orthorhombic YTiB4 (space group #71) by vdW-DF-cx -> DOS within ~0.2 eV of E$_{F}$ 0.257 states/eV per atom
Ta$_{2}$Al$_{3}$ (space group C2/m, No. 12) by r²SCAN+SOC -> atomic volume 16.4 Å³/atom